With TASK, we obtain for a near-interface H interstitial at Al<sub>2</sub>O<sub>3</sub> on Al<sub>0.25</sub>Ga<sub>0.75</sub>N(0001) (5.0 Å into the Al0.25Ga0.75N from interface 2, the N face, (000-1), of Al0.25Ga0.75N against Al2O3, bonded to 1 N at charge +1, bonded to 2 Al + 1 Ga at charge -1) (remark: one site in one model; a metastable level in HSE06; the same calculation in HSE06 missed its lab check) a thermodynamic charge-state transition energy (0/-1) from the valence band top of Al<sub>0.25</sub>Ga<sub>0.75</sub>N of 1.37 eV.
Calculations on N on O's site near the interface of SiO2 on the polar faces of Al0.25Ga0.75N (5.6 Å into the amorphous SiO2 from interface 1, the metal face, (0001), of Al0.25Ga0.75N against SiO2, at a site bonded to 2 Si) with r2SCAN (remark: one site in one model; the same calculation in HSE06 missed its lab check) yield a thermodynamic charge-state transition energy (0/-1) from the valence band top of Al<sub>0.25</sub>Ga<sub>0.75</sub>N of 1.98 eV.
With HISS, we obtain for a V_N carrying 2 extra H atoms near the Si<sub>3</sub>N<sub>4</sub> interface with the polar faces of Al<sub>0.25</sub>Ga<sub>0.75</sub>N (1.2 Å into the amorphous Si3N4 from interface 1, the metal face, (0001), of Al0.25Ga0.75N against Si3N4) (remark: one site in one model; the same calculation in HSE06 missed its lab check) a thermodynamic charge-state transition energy (+1/-1) from the valence band top of Al<sub>0.25</sub>Ga<sub>0.75</sub>N of 4.06 eV.